{"compound": "ilmenite-type MgSnO3", "method": "r2SCAN", "formation energy [eV per atom]": -2.35}
{"compound": "ScFe3", "space_group": "R-3m, No. 166", "method": "MACE-MPA-0 (machine-learned potential)", "formation energy [eV per atom]": -0.17}
{"compound": "Co5CuAl6", "space_group": "Cmmm, No. 65", "method": "LDA", "remark": "doubtful: it includes the strain energy of another functional's geometry", "formation energy [eV per atom]": -0.59}
{"compound": "BaSiO3", "space_group": "R-3m, No. 166", "method": "SevenNet-0 (machine-learned potential)", "formation energy [eV per atom]": -2.74, "observed": "BaSiO3 (P212121): formation enthalpy -1623.6 kJ/mol (298 K)"}
{"compound": "Hf2ZrPd4Si4", "space_group": "Immm, No. 71", "method": "LDA", "remark": "doubtful: it includes the strain energy of another functional's geometry", "formation energy [eV per atom]": -0.95}
{"compound": "Pu2RuOsB8", "space_group": "Amm2, No. 38", "method": "PET-OMat-S (machine-learned potential)", "remark": "not the ground state", "formation energy [eV per atom]": -0.54}
{"compound": "CaY2Au2AgIn3", "space_group": "Imm2", "method": "r2SCAN+SOC", "formation energy [eV per atom]": -0.76}
{"compound": "Ta2S", "system": "two-dimensional structure", "method": "r2SCAN", "formation energy [eV per atom]": -0.65}
{"compound": "HfSn4SSe9", "space_group": "Cm, No. 8", "system": "two-dimensional structure, 1-layer", "method": "rVV10", "formation energy [eV per atom]": -0.39}
{"compound": "Ta2Nb7", "space_group": "C2/m", "method": "HSE06", "remark": "doubtful: it includes the strain energy of another functional's geometry", "formation energy [eV per atom]": 0.00}
{"compound": "TaCoTe5", "space_group": "Cmcm, No. 63", "method": "r2SCAN", "remark": "doubtful: it includes the strain energy of another functional's geometry", "formation energy [eV per atom]": -0.24}
{"compound": "LaIrSbO6", "space_group": "P312", "method": "MACE-MPA-0 (machine-learned potential)", "formation energy [eV per atom]": -1.99}
{"compound": "ZrClBr2", "space_group": "Cmcm, No. 63", "method": "SevenNet-0 (machine-learned potential)", "remark": "doubtful: it includes the strain energy of another functional's geometry", "formation energy [eV per atom]": -1.61}
{"compound": "CsCd2BO3Cl2", "space_group": "R32, No. 155", "method": "LDA", "remark": "doubtful: it includes the strain energy of another functional's geometry", "formation energy [eV per atom]": -1.84}
{"compound": "V4Ni2P3", "space_group": "Amm2", "method": "MACE-MPA-0 (machine-learned potential)", "formation energy [eV per atom]": -0.76}
{"compound": "InGaTeS", "space_group": "Pm, No. 6", "method": "vdW-DF2", "formation energy [eV per atom]": -0.49}
{"compound": "Hf4CuZn3", "space_group": "P4/mmm, No. 123", "method": "PBEsol", "formation energy [eV per atom]": -0.18}
{"compound": "In7N3P3As", "space_group": "Cm, No. 8", "method": "r2SCAN+SOC", "formation energy [eV per atom]": -0.14}
{"compound": "MnGeS4", "space_group": "C2/m", "method": "LDA", "remark": "doubtful: it includes the strain energy of another functional's geometry", "formation energy [eV per atom]": -0.48}
{"compound": "YPt2Ge2", "space_group": "P4/nmm, No. 129", "method": "LDA", "remark": "doubtful: it includes the strain energy of another functional's geometry", "formation energy [eV per atom]": -0.91}
{"compound": "Y4N2STe2", "space_group": "C2/m, No. 12", "method": "r2SCAN", "formation energy [eV per atom]": -2.00}
{"compound": "MgLaNi2Ga2", "space_group": "P-3m1, No. 164", "method": "PBEsol", "formation energy [eV per atom]": -0.48}
{"compound": "LaNi2SnP", "space_group": "P4/nmm, No. 129", "method": "HSE06", "remark": "doubtful: it includes the strain energy of another functional's geometry", "formation energy [eV per atom]": -0.81}
{"compound": "Zr3ZnIn2", "space_group": "P4/mmm, No. 123", "method": "HSE06", "remark": "doubtful: it includes the strain energy of another functional's geometry", "formation energy [eV per atom]": -0.36}